## ordered Mg0.5Zn0.5O (R-3m, no. 166), -1.5% biaxial strain in the (11-20) plane
GGA-PBEsol results
cell volume per atom: 9.4 A^3/atom